{"formula": "Pmn21 Cu2MgSiSe4(110) on Fm-3m CaO(100)", "xc": "r2SCAN+rVV10 with HSE06 band edges", "VBO (Cu2MgSiSe4 − CaO) [eV]": 1.22, "CBO (Cu2MgSiSe4 − CaO) [eV]": -1.98}
{"formula": "P3121 Te(10-10) on Pnnm RuAs2(101)", "xc": "r2SCAN+rVV10 with HSE06 band edges", "VBO (Te − RuAs2) [eV]": 0.298, "CBO (Te − RuAs2) [eV]": -0.289}
{"formula": "MoO3(100) [Pnma]/Bi2In4S9(001) [P21/m] heterostructure", "xc": "r2SCAN+rVV10 with HSE06 band edges", "VBO (MoO3 − Bi2In4S9) [eV]": -2.67, "CBO (MoO3 − Bi2In4S9) [eV]": -1.77}
{"formula": "InTaO4(010) [P2/c]/4H SiC(11-20) heterostructure", "xc": "r2SCAN+rVV10 with HSE06 band edges", "VBO (InTaO4 − SiC) [eV]": -2.31, "CBO (InTaO4 − SiC) [eV]": -0.0962}